r2SCANh run on TaCd8Zn7Si16P32 (space group I-4, no. 82) finished: mass density = 3.84 g/cc, energy relative to competing phases = 63 meV atom⁻¹
r2SCAN+rVV10 run on BiPd2Te3 (space group P-3m1, no. 164) finished: mass density = 8.87 g/cc, energy relative to competing phases = 22 meV atom⁻¹, crystal binding energy relative to isolated atoms = 3.49 eV atom⁻¹, density of states at the Fermi level = 0.51 per eV per atom
r2SCAN+rVV10 run on Na2AuSb2 (space group Cmcm, no. 63) finished: mass density = 6.04 g/cc, crystal binding energy relative to isolated atoms = 2.65 eV atom⁻¹, density of states at the Fermi level = 0.26 per eV per atom
r2SCAN meta-GGA run on SrZr5O11 (space group P21/c, no. 14) finished: mass density = 4.80 g/cc, energy relative to competing phases = 104 meV atom⁻¹, crystal binding energy relative to isolated atoms = 7.22 eV atom⁻¹
rev-vdW-DF2 run on La2SbI2 (space group R-3m) finished: mass density = 5.60 g/cc, energy relative to competing phases = -28 meV atom⁻¹, density of states at the Fermi level = 0.40 per eV per atom
r2SCAN meta-GGA run on Ba12PtAu6 (space group R-3, no. 148) finished: mass density = 6.08 g/cc, energy relative to competing phases = 21 meV atom⁻¹, crystal binding energy relative to isolated atoms = 3.29 eV atom⁻¹, density of states at the Fermi level = 0.78 per eV per atom
r2SCAN+rVV10 run on ZrAuGa2 (space group P4/mmm, no. 123) finished: mass density = 10.29 g/cc, energy relative to competing phases = -7 meV atom⁻¹, crystal binding energy relative to isolated atoms = 4.53 eV atom⁻¹, density of states at the Fermi level = 0.33 per eV per atom
r2SCAN meta-GGA run on NiRh2 (space group I4/mmm, no. 139) finished: mass density = 11.31 g/cc, energy relative to competing phases = 51 meV atom⁻¹, crystal binding energy relative to isolated atoms = 5.13 eV atom⁻¹, density of states at the Fermi level = 1.30 per eV per atom
r2SCAN meta-GGA run on Cu2In2Te3S (space group C2) finished: mass density = 5.76 g/cc, energy relative to competing phases = 21 meV atom⁻¹, crystal binding energy relative to isolated atoms = 3.21 eV atom⁻¹
r2SCAN+rVV10 run on CdAlSbS (space group R3m) finished: mass density = 4.51 g/cc, energy relative to competing phases = 37 meV atom⁻¹, crystal binding energy relative to isolated atoms = 3.28 eV atom⁻¹
HSE06+D3 run on WTe16Se7O56 (space group Cm, no. 8) finished: mass density = 5.06 g/cc, energy relative to competing phases = 33 meV atom⁻¹
r2SCAN meta-GGA run on HfRh3 (space group Pm-3m, no. 221) finished: mass density = 13.51 g/cc, energy relative to competing phases = -95 meV atom⁻¹, crystal binding energy relative to isolated atoms = 6.47 eV atom⁻¹, density of states at the Fermi level = 0.80 per eV per atom
r2SCAN meta-GGA run on Zr7TiTa8C16 (space group P-1, no. 2) finished: mass density = 10.20 g/cc, crystal binding energy relative to isolated atoms = 8.07 eV atom⁻¹, density of states at the Fermi level = 0.292 per eV per atom
r2SCAN meta-GGA run on CaAg4Al (space group Cmmm, no. 65) finished: mass density = 6.88 g/cc, energy relative to competing phases = -2 meV atom⁻¹, crystal binding energy relative to isolated atoms = 3.08 eV atom⁻¹, density of states at the Fermi level = 0.42 per eV per atom
r2SCAN meta-GGA run on LuHfIr2 (space group P4/mmm) finished: mass density = 16.96 g/cc, energy relative to competing phases = 12 meV atom⁻¹, crystal binding energy relative to isolated atoms = 7.26 eV atom⁻¹, density of states at the Fermi level = 0.43 per eV per atom
r2SCAN+rVV10 run on Hg2SnSiP4 (space group I-4, no. 82) finished: mass density = 6.07 g/cc, energy relative to competing phases = 28 meV atom⁻¹, crystal binding energy relative to isolated atoms = 3.05 eV atom⁻¹